Simulation summary

Within r²SCAN+rVV10, HfCoGe2 (P4/nmm) (+3% biaxial strain in the (110) plane) is found to have an average DOS within approximately ±0.2 eV of the Fermi level of 0.436 states/eV per atom, a strain energy per atom of 25.73 meV/atom and an average of the two in-plane principal stresses (tension taken as positive) of 8.380 GPa.
Within r²SCAN+D3(BJ), scandium disilicide (Cmcm) (on the lattice of ScGe2) is found to have an average DOS within approximately ±0.2 eV of the Fermi level of 0.375 states/eV per atom.
Within MVS, Ti2Ru4NiAl3 (P4mm) is found to have an average DOS within approximately ±0.2 eV of the Fermi level of 0.436 states/eV per atom.
Within DFT-PBEsol, SrRhGa (P4/nmm) (+0.75% biaxial strain in the (001) plane) is found to have an average DOS within approximately ±0.2 eV of the Fermi level of 0.294 states/eV per atom, a strain energy per atom of 1.002 meV/atom and an average of the two in-plane principal stresses (tension taken as positive) of 0.940 GPa.
Within DFT-r2SCAN, Ag2CuSnS4 (I-4) is found to have an average DOS within approximately ±0.2 eV of the Fermi level of 0.665 states/eV per atom.
ZrMgSi (P-6m2) (on the lattice of ZrZnSi) was studied in DFT-PBEsol, where its average DOS within approximately ±0.2 eV of the Fermi level equals 0.173 states/eV per atom, its Fermi-surface average of vF equals 4.383 10⁵ m/s, its intraband plasma frequency ωp (isotropic average) equals 2.326 eV, its ħω_p,ab equals 2.324 eV, its Drude plasma energy ħω_p along the c axis equals 2.332 eV and its mean ρ0 × λ over crystal directions equals 42.53 10⁻¹⁶ Ω m².
TaTiNb4Si4 (P4/m) (-0.5% biaxial strain in the (001) plane) was studied in SOGGA, where its average DOS within approximately ±0.2 eV of the Fermi level equals 0.545 states/eV per atom, its strain energy per atom equals 1.082 meV/atom and its average of the two in-plane principal stresses (tension taken as positive) equals -1.988 GPa.
iron monoboride (P-6m2) was studied in DFT (LDA), where its average DOS within approximately ±0.2 eV of the Fermi level equals 0.421 states/eV per atom and its Fermi-surface average of vF equals 3.772 10⁵ m/s.
Within DFT (LDA), VFe2Ga (Fm-3m) is found to have an average DOS within approximately ±0.2 eV of the Fermi level of 0.168 states/eV per atom and a Fermi-surface average of vF of 2.260 10⁵ m/s.
Within DFT (LDA), BaMg4Ga2Si (P4/mmm) is found to have an average DOS within approximately ±0.2 eV of the Fermi level of 0.331 states/eV per atom.
CeAg2In Heusler compound was studied in DFT-PBEsol (remark: doubtful), where its average DOS within approximately ±0.2 eV of the Fermi level equals 1.965 states/eV per atom.
Heusler ScPd2In (Fm-3m) was studied in r²SCAN+D3(BJ)-ATM, where its average DOS within approximately ±0.2 eV of the Fermi level equals 0.466 states/eV per atom and its Fermi-surface average of vF equals 6.812 10⁵ m/s.
Within HSEsol, HfTaInAl (P4mm) is found to have an average DOS within approximately ±0.2 eV of the Fermi level of 0.376 states/eV per atom.
Within HISS, Ti4ZnCoN2 (Amm2) (+1.2% biaxial strain in the (010) plane) is found to have an average DOS within approximately ±0.2 eV of the Fermi level of 0.361 states/eV per atom, a strain energy per atom of 4.525 meV/atom and an average of the two in-plane principal stresses (tension taken as positive) of 5.298 GPa.
Within DFT-PBEsol, titanium (Fddd) is found to have an average DOS within approximately ±0.2 eV of the Fermi level of 1.992 states/eV per atom and a Fermi-surface average of vF of 2.414 10⁵ m/s.
Within MS2, BaSr2CaZn (P4/mmm) is found to have an average DOS within approximately ±0.2 eV of the Fermi level of 1.334 states/eV per atom.